DFT results

## TiSnS2Se2 (C2/m)
PBE+D3(BJ) results
D(E) averaged from about 0.2 eV below to about 0.2 eV above E_F: 0.281 states/eV per atom

## Ni6Ge2P (P-62m), (10-10) surface plane, thickness t = 21.2 Å
DFT (PBEsol) results
D(E) averaged from about 0.2 eV below to about 0.2 eV above E_F: 0.327 states/eV per atom

## rubidium graphite (RbC8) (P6/mmm), (10-10) surface plane, thickness t = 4.3 Å
DFT-LDA results
D(E) averaged from about 0.2 eV below to about 0.2 eV above E_F: 0.203 states/eV per atom

## europous oxide (EuO), (110)-oriented slab, approximately 9 Å thick, with Gd on the outermost Eu sites
r2SCAN meta-GGA results
remark: doubtful
D(E) averaged from about 0.2 eV below to about 0.2 eV above E_F: 0.707 states/eV per atom
spin polarization ratio near the Fermi energy: -30.33 %
highest spin moment of any atom: 7.057 μB

## Al3Rh (Pm-3m), (111) surface plane, thickness t = 4.4 Å
WC results
D(E) averaged from about 0.2 eV below to about 0.2 eV above E_F: 0.361 states/eV per atom

## BeGeAs2 (R3m), (11-20) surface, 5.7 Å film
r2SCAN meta-GGA results
D(E) averaged from about 0.2 eV below to about 0.2 eV above E_F: 0.247 states/eV per atom

## PbCdNa2 (F-43m), (110) surface plane, thickness t = 8.0 Å
DFT (PBE) results
D(E) averaged from about 0.2 eV below to about 0.2 eV above E_F: 0.512 states/eV per atom

## Ba2N (R-3m), (11-20) surface, 5.9 Å film
DFT-LDA results
D(E) averaged from about 0.2 eV below to about 0.2 eV above E_F: 0.521 states/eV per atom